Simulation summary

compound	system	method	electronic density of states near the Fermi level (within about 0.2 eV) [states/eV per atom]	average electron speed at the Fermi level [10⁵ m/s]	largest single-site spin moment (m_max) [Bohr magnetons]	E_strained − E_unstrained [meV atom⁻¹]	mean in-plane stress σ∥ (positive = tensile) [GPa]
WC-type vanadium monocarbide	ε_biax = +2% in the (0001) plane	DFT (LDA)	1.153	2.402	0.000	12.24	11.06